DFT results

a 5-atom Nb cluster on monolayer WSe2 (lowest form found, unreacted with the surface) was studied in rev-vdW-DF2 (remark: the same calculation in r2SCAN+rVV10 missed its lab check; the intact adatom is only metastable), where its energy per atom to break the cluster up completely into isolated adatoms on the surface equals 2.78 eV and its detachment energy of one atom to an isolated adatom equals 4.09 eV.
Within PBEsol, the ZrN(100)-supported Bi_2 cluster (bare support) (putative global minimum, unreacted with the surface) (remark: the same calculation in r2SCAN+rVV10 missed its lab check) is found to have an energy per atom to break the cluster up completely into isolated adatoms on the surface of -0.24 eV, a detachment energy of one atom to an isolated adatom of -0.47 eV and a per-atom atomisation energy of the adsorbed cluster into gas-phase atoms, leaving the clean slab of 2.85 eV.
a 2-atom Ti cluster on bare cubic TaN(100), distorted (lowest form found, unreacted with the surface) was studied in r²SCAN+rVV10 (remark: this method missed its lab check; the intact adatom is only metastable; rests on an intact structure that is metastable against reacting with the surface; the slab's magnetism may be an artefact; a soft, vacancy-free slab, unlike the real crystal), where its energy per atom to break the cluster up completely into isolated adatoms on the surface equals 0.44 eV and its detachment energy of one atom to an isolated adatom equals 0.87 eV.
In_6 cluster on β-Si3N4(10-10) with 4.5 NH2 and 4.5 NH groups per nm² (putative global minimum, unreacted with the surface) was studied in r²SCAN+rVV10 (remark: this method missed its lab check), where its energy per atom to break the cluster up completely into isolated adatoms on the surface equals 0.99 eV, its detachment energy of one atom to an isolated adatom equals 1.50 eV, its per-atom atomisation energy of the adsorbed cluster into gas-phase atoms, leaving the clean slab equals 1.88 eV, its dissociation energy into adsorbed 4-atom and 2-atom clusters equals 1.51 eV and its dissociation energy into adsorbed 3-atom and 3-atom clusters equals 1.90 eV.
the Sb_5 cluster on a 1T-PtSe2 monolayer (putative global minimum, unreacted with the surface) was studied in rev-vdW-DF2 (remark: the same calculation in r2SCAN+rVV10 missed its lab check; the intact adatom is only metastable), where its energy per atom to break the cluster up completely into isolated adatoms on the surface equals 1.67 eV and its detachment energy of one atom to an isolated adatom equals 1.36 eV.
a 3-atom Re cluster on bare rutile TiO2(110) (lowest form found, unreacted with the surface) was studied in r²SCAN+rVV10 (remark: this method missed its lab check; rests on an intact structure that is metastable against reacting with the surface; depends on the slab's thickness), where its energy per atom to break the cluster up completely into isolated adatoms on the surface equals 1.96 eV and its detachment energy of one atom to an isolated adatom equals 2.72 eV.
Nb_3 cluster on low-cristobalite SiO2(101) with 4.9 single silanol groups per square nanometre (putative global minimum, unreacted with the surface) was studied in PBEsol (remark: the same calculation in r2SCAN+rVV10 missed its lab check; may include a change of the surface itself; rests on an intact structure that is metastable against reacting with the surface), where its energy per atom to break the cluster up completely into isolated adatoms on the surface equals 3.10 eV, its detachment energy of one atom to an isolated adatom equals 4.41 eV and its formation energy per atom relative to the bulk metal equals 3.56 eV.
Pt(111)-supported Sn3 cluster (putative global minimum, unreacted with the surface) was studied in r²SCAN+rVV10 (remark: this method missed its lab check; the program warned about an electronic state), where its energy per atom to break the cluster up completely into isolated adatoms on the surface equals -0.19 eV, its detachment energy of one atom to an isolated adatom equals -0.33 eV and its per-atom atomisation energy of the adsorbed cluster into gas-phase atoms, leaving the clean slab equals 5.25 eV.
a 4-atom Mg cluster on monolayer MoTe2 (lowest form found, unreacted with the surface) was studied in rev-vdW-DF2 (remark: the same calculation in r2SCAN+rVV10 missed its lab check), where its energy per atom to break the cluster up completely into isolated adatoms on the surface equals 0.27 eV, its formation energy per atom relative to the bulk metal equals 0.81 eV, its per-atom atomisation energy of the adsorbed cluster into gas-phase atoms, leaving the clean slab equals 0.57 eV and its dissociation energy into adsorbed 2-atom and 2-atom clusters equals 0.58 eV.
Mg_2 on NH-terminated TiN(111), NH filling every site of the next N layer (putative global minimum, unreacted with the surface) was studied in RPBE (remark: the same calculation in r2SCAN+rVV10 missed its lab check; an idealized termination), where its energy per atom to break the cluster up completely into isolated adatoms on the surface equals 0.08 eV, its detachment energy of one atom to an isolated adatom equals 0.15 eV, its formation energy per atom relative to the bulk metal equals 0.37 eV and its per-atom atomisation energy of the adsorbed cluster into gas-phase atoms, leaving the clean slab equals 0.96 eV.
a 6-atom Pt cluster on monolayer MoSe2 (lowest form found, unreacted with the surface) was studied in HSE06+D3(BJ)//r²SCAN+rVV10 (remark: the same calculation in r2SCAN+rVV10 missed its lab check; the program warned about an electronic state), where its energy per atom to break the cluster up completely into isolated adatoms on the surface equals 0.79 eV, its per-atom atomisation energy of the adsorbed cluster into gas-phase atoms, leaving the clean slab equals 3.74 eV and its dissociation energy into adsorbed 4-atom and 2-atom clusters equals 1.95 eV.
Within r²SCAN+rVV10, a 3-atom Ir cluster on bare InP(110) (lowest form found, including any reaction with the surface) (remark: this method missed its lab check; an atom lies within the surface; it reacts with the surface, and a lower structure may well be missing) is found to have an energy per atom to break the cluster up completely into isolated adatoms on the surface of 0.63 eV and a formation energy per atom relative to the bulk metal of 0.61 eV.
Within rev-vdW-DF2, Co4 cluster adsorbed on the clean (-111) surface of monoclinic ZrO2 (putative global minimum, unreacted with the surface) (remark: the same calculation in r2SCAN+rVV10 missed its lab check; rests on an intact structure that is metastable against reacting with the surface) is found to have an energy per atom to break the cluster up completely into isolated adatoms on the surface of 1.48 eV and a detachment energy of one atom to an isolated adatom of 2.02 eV.
Within r²SCAN+rVV10, a 2-atom Co cluster on bare Si(100), with buckled dimers (p(2×2)) (lowest form found, unreacted with the surface) (remark: this method missed its lab check; an atom lies within the surface; the lowest form lies wholly beneath the top layer; the intact adatom is only metastable; rests on an intact structure that is metastable against reacting with the surface; the flat form isn't level) is found to have an energy per atom to break the cluster up completely into isolated adatoms on the surface of -0.01 eV and a detachment energy of one atom to an isolated adatom of -0.02 eV.
Rh(111)-supported Ti3 cluster (putative global minimum, unreacted with the surface) was studied in r²SCAN+rVV10 (remark: this method missed its lab check; the slab's magnetism may be an artefact), where its energy per atom to break the cluster up completely into isolated adatoms on the surface equals -0.22 eV, its formation energy per atom relative to the bulk metal equals -1.10 eV and its per-atom atomisation energy of the adsorbed cluster into gas-phase atoms, leaving the clean slab equals 5.98 eV.
Within PBEsol, Mg6 cluster adsorbed on the clean (-111) surface of monoclinic HfO2 (putative global minimum, unreacted with the surface) (remark: the same calculation in r2SCAN+rVV10 missed its lab check; a larger cell may hold a lower, longer shape; rests on an intact structure that is metastable against reacting with the surface) is found to have an energy per atom to break the cluster up completely into isolated adatoms on the surface of 0.29 eV and a detachment energy of one atom to an isolated adatom of 0.02 eV.
a 6-atom Rh nanocluster on the clean surface of hexagonal La2O3, (0001) orientation (putative global minimum, unreacted with the surface) was studied in HSE06+D3(BJ)//r²SCAN+rVV10 (remark: the same calculation in r2SCAN+rVV10 missed its lab check), where its energy per atom to break the cluster up completely into isolated adatoms on the surface equals 1.23 eV, its per-atom atomisation energy of the adsorbed cluster into gas-phase atoms, leaving the clean slab equals 3.36 eV and its dissociation energy into adsorbed 4-atom and 2-atom clusters equals 2.85 eV.
a 5-atom Ir cluster on monolayer h-BN (lowest form found, unreacted with the surface) was studied in rev-vdW-DF2 (remark: the same calculation in r2SCAN+rVV10 missed its lab check), where its energy per atom to break the cluster up completely into isolated adatoms on the surface equals 2.95 eV.
a 2-atom Ti cluster on bare CoSi2(111), ending in a Si-Co-Si trilayer (putative global minimum, unreacted with the surface) was studied in r²SCAN+rVV10 (remark: this method missed its lab check), where its energy per atom to break the cluster up completely into isolated adatoms on the surface equals -1.04 eV, its detachment energy of one atom to an isolated adatom equals -2.08 eV, its formation energy per atom relative to the bulk metal equals -0.56 eV and its per-atom atomisation energy of the adsorbed cluster into gas-phase atoms, leaving the clean slab equals 5.43 eV.
a 2-atom Mg cluster on 4H-SiC(0001), with one H on each top Si atom (lowest form found, unreacted with the surface) was studied in rev-vdW-DF2 (remark: the same calculation in r2SCAN+rVV10 missed its lab check), where its energy per atom to break the cluster up completely into isolated adatoms on the surface equals 0.04 eV, its detachment energy of one atom to an isolated adatom equals 0.09 eV, its formation energy per atom relative to the bulk metal equals 1.21 eV and its per-atom atomisation energy of the adsorbed cluster into gas-phase atoms, leaving the clean slab equals 0.17 eV.
Within r²SCAN+rVV10, the RuO2(110)-supported Sb_2 cluster (bare support) (putative global minimum, unreacted with the surface) (remark: this method missed its lab check; the slab's magnetism may be an artefact; a cluster changed between flat and heaped in this method) is found to have an energy per atom to break the cluster up completely into isolated adatoms on the surface of 0.36 eV, a detachment energy of one atom to an isolated adatom of 0.73 eV and a per-atom atomisation energy of the adsorbed cluster into gas-phase atoms, leaving the clean slab of 3.26 eV.
Within r²SCAN+rVV10, a 2-atom Sn cluster on bare WC(0001), ending in W (lowest form found, unreacted with the surface) (remark: this method missed its lab check) is found to have an energy per atom to break the cluster up completely into isolated adatoms on the surface of 0.31 eV, a detachment energy of one atom to an isolated adatom of 0.63 eV and a per-atom atomisation energy of the adsorbed cluster into gas-phase atoms, leaving the clean slab of 4.51 eV.
Within r²SCAN+rVV10, a 5-atom Ta cluster on monolayer WS2 (lowest form found, unreacted with the surface) (remark: this method missed its lab check; the intact adatom is only metastable) is found to have an energy per atom to break the cluster up completely into isolated adatoms on the surface of 2.91 eV.
Co(0001)-supported Sb4 cluster (putative global minimum, unreacted with the surface) was studied in r²SCAN+rVV10 (remark: this method missed its lab check; a larger cell may hold a lower, longer shape), where its energy per atom to break the cluster up completely into isolated adatoms on the surface equals 0.08 eV, its detachment energy of one atom to an isolated adatom equals 0.13 eV, its per-atom atomisation energy of the adsorbed cluster into gas-phase atoms, leaving the clean slab equals 4.06 eV and its dissociation energy into adsorbed 2-atom and 2-atom clusters equals 0.14 eV.
Within rev-vdW-DF2, a 3-atom Nb cluster on bare α-Al2O3(0001) (lowest form found, unreacted with the surface) (remark: the same calculation in r2SCAN+rVV10 missed its lab check; a much lower form may have been missed; the heaped form may be barely stable, or a saddle) is found to have an energy per atom to break the cluster up completely into isolated adatoms on the surface of 1.57 eV, a detachment energy of one atom to an isolated adatom of 2.96 eV and a formation energy per atom relative to the bulk metal of 2.32 eV.
Within RPBE, a 2-atom Ir cluster on Al(111) (lowest form found, including any reaction with the surface) (remark: the same calculation in r2SCAN+rVV10 missed its lab check; it reacts with the surface, and a lower structure may well be missing) is found to have an energy per atom to break the cluster up completely into isolated adatoms on the surface of 0.11 eV, a formation energy per atom relative to the bulk metal of -1.32 eV and a per-atom atomisation energy of the adsorbed cluster into gas-phase atoms, leaving the clean slab of 7.85 eV.
the TaC(100)-supported Bi_3 cluster (bare support) (putative global minimum, unreacted with the surface) was studied in RPBE (remark: the same calculation in r2SCAN+rVV10 missed its lab check; a cluster changed between flat and heaped in this method), where its energy per atom to break the cluster up completely into isolated adatoms on the surface equals -0.09 eV, its detachment energy of one atom to an isolated adatom equals 0.03 eV and its per-atom atomisation energy of the adsorbed cluster into gas-phase atoms, leaving the clean slab equals 2.18 eV.
the RuAl(110)-supported Nb_2 cluster (bare support) (putative global minimum, unreacted with the surface) was studied in PBEsol (remark: the same calculation in r2SCAN+rVV10 missed its lab check), where its energy per atom to break the cluster up completely into isolated adatoms on the surface equals -0.24 eV, its detachment energy of one atom to an isolated adatom equals -0.48 eV and its formation energy per atom relative to the bulk metal equals 0.70 eV.
Within PBEsol, the MgO(100)-supported Sb_2 cluster (bare support) (putative global minimum, unreacted with the surface) (remark: the same calculation in r2SCAN+rVV10 missed its lab check; the flat form isn't level) is found to have an energy per atom to break the cluster up completely into isolated adatoms on the surface of 1.26 eV, a detachment energy of one atom to an isolated adatom of 2.51 eV and a per-atom atomisation energy of the adsorbed cluster into gas-phase atoms, leaving the clean slab of 2.02 eV.
Within r²SCAN+rVV10, a cluster of 2 magnesium atoms on the tungsten (110) surface with half a monolayer of oxygen ordered (2×1) in threefold hollow sites (lowest-energy isomer located, incl. any surface reaction) (remark: this method missed its lab check; it reacts with the surface, and a lower structure may well be missing) is found to have an energy per atom to break the cluster up completely into isolated adatoms on the surface of 0.11 eV, a formation energy per atom relative to the bulk metal of -0.35 eV and a per-atom atomisation energy of the adsorbed cluster into gas-phase atoms, leaving the clean slab of 2.17 eV.
Within rev-vdW-DF2, the GaAs(110)-supported Bi_5 cluster (bare support) (putative global minimum, unreacted with the surface) (remark: the same calculation in r2SCAN+rVV10 missed its lab check) is found to have an energy per atom to break the cluster up completely into isolated adatoms on the surface of 0.67 eV, a detachment energy of one atom to an isolated adatom of 0.35 eV, a per-atom atomisation energy of the adsorbed cluster into gas-phase atoms, leaving the clean slab of 2.72 eV and a dissociation energy into adsorbed 3-atom and 2-atom clusters of 1.43 eV.
Within r²SCAN+rVV10, a 3-atom Ti cluster on bare NiSi(010), in the setting Pnma, whose b is the shortest axis (lowest form found, including any reaction with the surface) (remark: this method missed its lab check; may include a change of the surface itself; it reacts with the surface, and a lower structure may well be missing; the thin slab distorts; the surface is metastable, as it has a lower form) is found to have an energy per atom to break the cluster up completely into isolated adatoms on the surface of 0.24 eV.